When a Zr-for-Hf substitution adjacent to the Cu interstitial (Zr_Hf–Cu_i) in monoclinic HfO2 (defect charge 0, electron spin 1/2, point symmetry ~C1) is calculated with HSE06 hybrid DFT (remark: this charge is never the stable one), the total spin population on the Cu atoms is 0.24 electrons, the total spin population on the Hf atoms is 0.17 electrons, the total spin population on the O atoms is 0.33 electrons and the total spin population on the Zr atoms is 0.26 electrons.